First-principles data

[DFT-r2SCAN] ordered Hf₀.₅Zr₀.₅O₂ [Pc], point defect Au(Hf), N↑ − N↓ equivalent to 0 μB at q = +1 and 1 μB at q = 0: mass-weighted atomic displacement between the relaxed +1 and 0 charge states = 3.89 amu^½ Å, ΔR_max between charge states +1 and 0 = 0.44 Å
[DD-r2SCAN] 4H-silicon carbide, nearest-neighbor V(Si)–Oᵢ pair, at the h site of Si, total magnetic moment 1 μ_B for q = +1 and 0 μ_B for q = 0 (remark: the same atoms are lower as another defect; the spin is unsure; may be a broken-symmetry spin state): mass-weighted atomic displacement between the relaxed +1 and 0 charge states = 2.66 amu^½ Å, ΔR_max between charge states +1 and 0 = 0.42 Å
[DFT-HSE06] beta-silicon nitride, nearest-neighbor V(Si)–Hᵢ pair, N↑ − N↓ equivalent to 1 μB at q = 0 and 0 μB at q = -1: mass-weighted atomic displacement between the relaxed 0 and -1 charge states = 1.03 amu^½ Å, ΔR_max between charge states 0 and -1 = 0.11 Å
[DFT-HSE06] O vacancy close to the Si(001)/Si₂N₂O interface, 4.0 Å deep in the a-Si₂N₂O layer measured from interface 1, bonded to 2 Si (remark: one site in one model; one charge is only metastable; this method missed its lab check; includes rebonding): ΔQ between the relaxed geometries of charge states +1 and 0 = 9.5 amu^½ Å
[DD-r2SCAN] wurtzite GaN [P63mc], Be on Ga's site next to Zn on Ga's site, net spin 0 μB at charge 0 and 1 μB at charge -1 (remark: one charge is never the lowest (negative U)): mass-weighted atomic displacement between the relaxed 0 and -1 charge states = 5.24 amu^½ Å, ΔR_max between charge states 0 and -1 = 0.71 Å
[DFT-r2SCAN] monoclinic IGZO [P2/m], nearest-neighbor Zn(Ga)–V(Ga) pair, ordered-cation model, N↑ − N↓ equivalent to 0 μB at q = -2 and 1 μB at q = -3, q = -2 not in its lowest-energy configuration but a metastable one (remark: one charge is never the lowest (negative U); may be a broken-symmetry spin state; the pair isn't bound at some charges): mass-weighted atomic displacement between the relaxed -2 and -3 charge states = 1.29 amu^½ Å, ΔR_max between charge states -2 and -3 = 0.07 Å
[DD-r2SCAN] hafnon (hafnium silicate), point defect Mn(Hf), N↑ − N↓ equivalent to 3 μB at q = 0 and 4 μB at q = -1: mass-weighted atomic displacement between the relaxed 0 and -1 charge states = 2.62 amu^½ Å, ΔR_max between charge states 0 and -1 = 0.24 Å
[HISS] diamond (carbon), nearest-neighbor As(C)–V(C) pair, N↑ − N↓ equivalent to 2 μB at q = +1 and 1 μB at q = 0: mass-weighted atomic displacement between the relaxed +1 and 0 charge states = 1.15 amu^½ Å, ΔR_max between charge states +1 and 0 = 0.13 Å
[DD-r2SCAN] monoclinic hafnia [P2₁/c], nearest-neighbor V(Hf)–Hᵢ pair, N↑ − N↓ equivalent to 1 μB at q = 0 and 0 μB at q = -1: mass-weighted atomic displacement between the relaxed 0 and -1 charge states = 3.49 amu^½ Å, ΔR_max between charge states 0 and -1 = 0.15 Å
[DFT-HSE06] rutile germania [P4₂/mnm], point defect Fe(Ge), total magnetic moment 2 μB for q = 0 and 3 μB for q = -1, metastable configuration at q = -1 (remark: a lower electronic state was found): mass-weighted atomic displacement between the relaxed 0 and -1 charge states = 1.24 amu^½ Å, ΔR_max between charge states 0 and -1 = 0.13 Å
[HISS] alpha-quartz silica, nearest-neighbor Zr(Si)–Zr(Si) pair, total magnetic moment 0 μB for q = 0 and 1 μB for q = -1, metastable configuration at q = 0 (remark: the same atoms are lower as another defect; the pair isn't bound at some charges): mass-weighted atomic displacement between the relaxed 0 and -1 charge states = 5.00 amu^½ Å, ΔR_max between charge states 0 and -1 = 0.54 Å
[HISS] alpha-Al2O3 [R-3c], interstitial W, net spin 1 μB at charge +3 and 2 μB at charge +2, in a metastable form at charge +3 (remark: one charge is never the lowest (negative U); the same atoms are lower as another defect): mass-weighted atomic displacement between the relaxed +3 and +2 charge states = 0.99 amu^½ Å, ΔR_max between charge states +3 and +2 = 0.10 Å
[HISS] zinc-blende ZnSe, point defect Ti(Zn), N↑ − N↓ equivalent to 0 μB at q = +2 and 1 μB at q = +1: mass-weighted atomic displacement between the relaxed +2 and +1 charge states = 2.55 amu^½ Å, ΔR_max between charge states +2 and +1 = 0.10 Å
[HISS] fluorite calcium fluoride, point defect V(F), N↑ − N↓ equivalent to 0 μB at q = +1 and 1 μB at q = 0: mass-weighted atomic displacement between the relaxed +1 and 0 charge states = 3.60 amu^½ Å, ΔR_max between charge states +1 and 0 = 0.24 Å
[DD-r2SCAN] baddeleyite (zirconium dioxide), point defect C(O), O site in a shell of 4 Zr, mean radius 2.21 Å, charge states +1 and 0 with net moments of 1 μB and 0 μB respectively, the +1 state being metastable (remark: one charge is never the lowest (negative U)): mass-weighted atomic displacement between the relaxed +1 and 0 charge states = 2.72 amu^½ Å, ΔR_max between charge states +1 and 0 = 0.32 Å
[DFT-HSE06] interstitial O near the interface of amorphous HfO2 on amorphous Al2O3, 5.8 Å into the amorphous HfO2 from interface 1, bonded to 3 Hf + 1 O at charge +2, bonded to 4 Hf at charge -2 (remark: one site in one model; a metastable level; this method missed its lab check; includes rebonding): ΔQ between the relaxed geometries of charge states +2 and +1 = 19.3 amu^½ Å